Computed values

crystal; space group; system; theory; remark; result
Mg4Te3Se; R3m; -; r2SCAN+rVV10; -; "rms displacement along one axis at 0 K (Mg) 0.063 Å; rms displacement along one axis at 0 K (Te) 0.045 Å; rms displacement along one axis at 0 K (Se) 0.048 Å"
Ca2IrGe2; P4/mbm; 193Ir Mössbauer spectrum; DFT (r2SCAN); -; "quadrupole splitting (Ir) 4.70 mm/s; field gradient Vzz (Ir) 30.5 ×10²¹ V/m²; field gradient's asymmetry (Ir) 0.00"
Ti6AuAl5; P2/m; -; DFT (r2SCAN); -; "field gradient Vzz (Au) -27.8 ×10²¹ V/m²; field gradient's asymmetry (Au) 0.02; quadrupole coupling size (Au) 368 MHz; highest NQR line (Au) 184 MHz"
rhombohedral scandium hafnium nitride Sc2HfN2; R-3m; -; DFT (r2SCAN); -; "width of hyperbolic range 0.00 eV; mean interband ε2 from 800 to 2500 nm 43"
monoclinic Ta5Cr intermetallic; C2/m; -; r2SCAN + SOC; -; "magnetic anisotropy constant 0.23 MJ/m³; magnetic anisotropy energy 0.15 meV per magnetic atom"
monoclinic KLiYF5 (potassium lithium yttrium fluoride); P21/c; CB electrons; r2SCAN + SOC; -; Seebeck coefficient at 300 K (doping 1e+21 per cm³) -12 μV/K
orthorhombic strontium manganese sulfide SrMnS2; Cmcm; -; r2SCAN + SOC; -; "orbital moments (spins along c, Mn) 0.006 μB; orbital moments (spins along [−0.38 1 0], Mn) 0.006 μB"
monoclinic Y2IrCu2 intermetallic; C2/c; -; DFT (r2SCAN); -; "field gradient Vzz (Ir) 19.3 ×10²¹ V/m²; field gradient's asymmetry (Ir) 0.37; quadrupole coupling size (Ir) 381 MHz; highest NQR line (Ir) 195 MHz"
tetragonal Sr5AgZn2 intermetallic; I4/mcm; -; DFT (r2SCAN); -; "nearest neighbours (Zn–Zn) 2.52 Å; nearest neighbours (Sr–Zn) 3.34 Å; nearest neighbours (Sr–Ag) 3.51 Å"
triclinic Ti2O(PO4)2; P-1; -; DFT (r2SCAN); -; vibrational free energy (600 K) -1 meV/atom
scheelite lutetium orthoniobate; -; lutetium vacancy (V_Lu); r2SCAN with HSE06 band edges; further charges may be stable; "transition level above valence band (+2/+1) 1.16 eV; transition level below conduction band (+2/+1) 4.19 eV; transition level above valence band (+1/0) 1.18 eV; transition level below conduction band (+1/0) 4.17 eV; transition level above valence band (0/-1) 1.20 eV; transition level below conduction band (0/-1) 4.16 eV"
tetragonal HfCrIr2 intermetallic; P4/mmm; recoil-free γ-ray resonance absorption by iridium-193; DFT (r2SCAN); -; "quadrupole splitting (Ir) 2.49 mm/s; field gradient Vzz (Ir) 15.5 ×10²¹ V/m²; field gradient's asymmetry (Ir) 0.51"
triclinic Ag2VO2(AsO4); P-1; silicon incorporated on the vanadium sublattice (Si_V), in the growth that favours it most; r2SCAN with HSE06 band edges; -; formation energy with Fermi level in mid gap 2.52 eV
orthorhombic Sc6Co5Ni intermetallic; Cmmm; -; r2SCAN + SOC; -; magnetic anisotropy constant 0.0004 MJ/m³
tetragonal Ti5Ir3 intermetallic; P4/mmm; -; DFT (r2SCAN); -; electrons outside the atoms per formula unit 0.39
hexagonal Hf2N2Se; P63/mmc; -; HSE06 + SOC; -; undoped carriers of each sign (600 K) 5.3e+13 per cm³